compound	symmetry	system	functional	result
AgNSiO	Cmcm	-	LDA	density of states within about 0.2 eV of the Fermi level 0.334 states/eV per atom
Pb2SnZnTe4	P4/mmm	at 4 GPa	vdW-DF-C09	density of states within about 0.2 eV of the Fermi level 0.194 states/eV per atom
Ni3Au	P63/mmc	on the lattice of Ni3In	mBEEF	density of states within about 0.2 eV of the Fermi level 1.105 states/eV per atom; spin polarisation near the Fermi level -70.86 %; largest spin moment on one atom 0.742 μB
TaNbPd	P4/nmm	biaxial ε∥ = -1.5%, (001) plane	PBEsol	density of states within about 0.2 eV of the Fermi level 0.723 states/eV per atom; energy relative to the unstrained cell 6.656 meV/atom; mean in-plane stress, positive in tension -4.588 GPa